compound, system, method, remark, defect level above the Si0.5Ge0.5 VBM for a change of charge from 0 to -1 with atoms frozen in the initial-state geometry [eV], E_relax after vertical transition (0 → -1) [eV], defect level above the Si0.5Ge0.5 VBM for a change of charge from -1 to 0 with atoms frozen in the initial-state geometry [eV], E_relax after vertical transition (-1 → 0) [eV], mass-weighted displacement ΔQ between charge states 0 and -1 [amu^½ Å]
V_Si near the interface of a pseudomorphic Si0.5Ge0.5 epilayer on Si(001), "2.1 Å into the Si0.5Ge0.5 from interface 1, at a site bonded to 2 Ge + 2 Si", HSE06, one site in one model; a nearby site is lower; a lower state of another sort isn't counted; this method missed its lab check, 0.48, 0.16, 0.17, 0.15, 2.9